{"formula": "WMoS2Te2", "sg": "P3m1", "xc": "optB88-vdW", "atomic volume [A^3/atom]": 22.5}
{"formula": "Mg6CoNi2", "sg": "P2", "case": "(001) in-plane biaxial strain of +1%", "xc": "DFT-PBE", "near-Fermi-level density of states (DOS, window half-width ≈ 0.4 eV) [states/eV per atom]": 0.650, "DOS spin polarization near E_F [%]": -27.46, "largest single-site spin moment (m_max) [μB]": 0.992}